{"formula": "amorphous InGaZnO4", "case": "O atom (of a hydroxyl; neighbours Ga at 1.90 Å (which has 4 O), In at 2.17 Å (5 O); H at 0.981 Å; 0.98 Å from the defect) at interstitial H (charge +1; as a hydroxyl; nearest metals Ga at 2.5 Å, Ga at 2.6 Å, In at 2.6 Å, Ga at 2.9 Å and Zn at 3.1 Å)", "xc": "LAK on r2SCAN geometries", "remark": "such values missed their lab check; a learned potential made the glass", "¹⁷O quadrupolar coupling constant C_Q [MHz]": 7.53, "electric-field-gradient (EFG) asymmetry η": 0.62}